With DFT-r2SCAN, we obtain for a Be substitutional on Al in α-aluminum(III) oxide (R-3c) (charge -1, C3 symmetry) a mean separation of the defect's beryllium atom from 3 neighbouring oxygen atoms of 1.626 Å and a net integrated spin magnetization of 0 Bohr magnetons.